DFT results

Cu₂O₃Pd (P4₂/mmc) was studied in r²SCAN+U, where its bulk modulus equals 167 GPa.